Task: estimate the HSE06 result for rhombohedral PbZrO₃ in R3c.
Answer: calculated Eg (direct) 4.13 eV

Task: estimate the r²SCAN result for ScZnPS in P3m1.
Answer: calculated Eg (direct) 1.62 eV